Calculated properties

Formula & Space group & expt. & Method & Result \\
\hline
monoclinic AgCdInPo3 & Cm & - & r2SCAN+rVV10 & density 7.19 g/cm^3; energy above the convex hull of competing phases 49 meV per atom; cohesion energy 2.59 eV per atom; density of states at the Fermi level 0.01 per eV per atom \\
tetragonal CuTh4Se3 & I4/mmm & - & r2SCAN+rVV10 & density 9.82 g/cm^3; energy above the convex hull of competing phases -19 meV per atom; cohesion energy 6.07 eV per atom; density of states at the Fermi level 0.50 per eV per atom \\
TaGe2 & P6222 & density = 11.392 g/cm³ (CrSi2 type, X-ray density) & optB86b-vdW & density 11.21 g/cm^3; energy above the convex hull of competing phases -35 meV per atom; density of states at the Fermi level 0.41 per eV per atom \\
orthorhombic Ta3S2 & Aem2 & - & r²SCAN & density 11.00 g/cm^3; energy above the convex hull of competing phases -45 meV per atom; cohesion energy 6.84 eV per atom; density of states at the Fermi level 0.07 per eV per atom \\
pyrochlore lanthanum cerate & - & - & r²SCAN & density 6.36 g/cm^3; energy above the convex hull of competing phases 15 meV per atom; cohesion energy 6.93 eV per atom \\
tetragonal AgBiOSe & P4/nmm & - & r²SCAN & density 8.96 g/cm^3; energy above the convex hull of competing phases -8 meV per atom; cohesion energy 3.34 eV per atom \\
NbFeGe & P-62m & - & r²SCAN & density 8.36 g/cm^3; energy above the convex hull of competing phases 19 meV per atom; cohesion energy 5.34 eV per atom; density of states at the Fermi level 0.52 per eV per atom \\
rhombohedral AlGeSe & R-3m & - & r²SCAN & density 3.96 g/cm^3; energy above the convex hull of competing phases 9 meV per atom; cohesion energy 3.92 eV per atom \\
Li4Sn3V5O16 & P1 & - & r²SCAN & density 4.94 g/cm^3; energy above the convex hull of competing phases 87 meV per atom; cohesion energy 5.31 eV per atom \\
orthorhombic Pb2In3Br7 & Cmc21 & - & r²SCAN & density 4.96 g/cm^3; energy above the convex hull of competing phases 31 meV per atom; cohesion energy 2.74 eV per atom \\
monoclinic CsAg(NO3)2 & C2/m & - & r2SCAN+rVV10 & density 4.06 g/cm^3; energy above the convex hull of competing phases -2 meV per atom; cohesion energy 3.80 eV per atom \\
In5P3Te3 & Cm & - & r²SCAN & density 5.21 g/cm^3; cohesion energy 3.02 eV per atom; density of states at the Fermi level 0.008 per eV per atom \\
orthorhombic TiTe5 & Cmcm & - & vdW-DF3-opt2 & density 6.08 g/cm^3; energy above the convex hull of competing phases 9 meV per atom; density of states at the Fermi level 0.22 per eV per atom \\
monoclinic Rb2Zn2O3 & P21/c & - & vdW-DF3-opt2 & density 5.22 g/cm^3; energy above the convex hull of competing phases 41 meV per atom \\
triclinic MgP4O6Cl10 & P-1 & density = 2.04 g/cm³ (single crystal, X-ray density, X-ray diffraction) & r2SCAN+rVV10 & density 2.13 g/cm^3; energy above the convex hull of competing phases -16 meV per atom; cohesion energy 3.85 eV per atom \\
triclinic Sr3Ga4O9 & P-1 & - & r2SCAN+rVV10 & density 4.77 g/cm^3; energy above the convex hull of competing phases -3 meV per atom; cohesion energy 5.31 eV per atom \\
orthorhombic GaAl4Sb5 & Imm2 & - & r²SCAN & density 4.45 g/cm^3; energy above the convex hull of competing phases 1 meV per atom; cohesion energy 3.25 eV per atom \\
tetragonal Ba3Zr2O7 & I4/mmm & - & r2SCAN+rVV10 & density 6.14 g/cm^3; energy above the convex hull of competing phases -1 meV per atom; cohesion energy 6.76 eV per atom \\
MnAl3 & I4/mmm & MnAl3 (phase not stated): density = 3.896 g/cm³ (X-ray) & r2SCAN+rVV10 & density 3.95 g/cm^3; energy above the convex hull of competing phases 4 meV per atom; cohesion energy 3.89 eV per atom; density of states at the Fermi level 0.39 per eV per atom \\
orthorhombic Cu2MgIn2S5 & C2221 & - & vdW-DF-cx & density 4.21 g/cm^3; energy above the convex hull of competing phases 25 meV per atom \\
trigonal Bi2Te & P-3m1 & - & r2SCAN+rVV10 & density 8.63 g/cm^3; energy above the convex hull of competing phases 5 meV per atom; cohesion energy 2.68 eV per atom; density of states at the Fermi level 0.04 per eV per atom \\
orthorhombic Sr2Ti3O8 & Cmmm & - & r2SCAN+U & density 4.87 g/cm^3; energy above the convex hull of competing phases 41 meV per atom \\
tetragonal yttrium vanadate & I41/amd & density = 4.21 g/cm³ (wakefieldite, synthetic) & r2SCAN+U & density 4.24 g/cm^3; energy above the convex hull of competing phases -194 meV per atom \\
Hg4TeS3 & I-42m & - & r2SCAN+rVV10 & density 7.69 g/cm^3; energy above the convex hull of competing phases 48 meV per atom; cohesion energy 2.01 eV per atom \\
CaPd4Si3 & P21/m & - & r²SCAN & density 6.89 g/cm^3; energy above the convex hull of competing phases 65 meV per atom; cohesion energy 4.76 eV per atom; density of states at the Fermi level 0.36 per eV per atom \\
NaV3O7 & Pmmn & - & r2SCAN+U & density 3.46 g/cm^3; energy above the convex hull of competing phases 36 meV per atom \\
orthorhombic BaPdZn3 & Imma & - & r²SCAN & density 6.51 g/cm^3; energy above the convex hull of competing phases 32 meV per atom; cohesion energy 2.50 eV per atom; density of states at the Fermi level 0.54 per eV per atom \\
tetragonal In2GeSe & I-42d & - & r2SCAN+rVV10 & density 5.42 g/cm^3; energy above the convex hull of competing phases 13 meV per atom; cohesion energy 3.32 eV per atom \\
orthorhombic ZrMnSi2 & Immm & - & r²SCAN & density 5.67 g/cm^3; energy above the convex hull of competing phases 8 meV per atom; cohesion energy 5.21 eV per atom; density of states at the Fermi level 0.36 per eV per atom \\
orthorhombic CdIn2Pb3 & Cmmm & - & r²SCAN & density 9.41 g/cm^3; cohesion energy 2.35 eV per atom; density of states at the Fermi level 0.48 per eV per atom \\
MgZnTeS & R3m & - & r2SCAN+rVV10 & density 4.06 g/cm^3; energy above the convex hull of competing phases 80 meV per atom; cohesion energy 3.31 eV per atom \\
orthorhombic Sc4P3S & Cmmm & - & r²SCAN & density 3.42 g/cm^3; energy above the convex hull of competing phases 2 meV per atom; cohesion energy 5.51 eV per atom; density of states at the Fermi level 0.22 per eV per atom \\